First-principles data

Task: estimate the r2SCAN meta-GGA result for K$_{2}$BaCd$_{2}$H$_{8}$ (space group R$\bar{3}$m, rhombohedral).
Answer: formation energy -0.28 eV/atom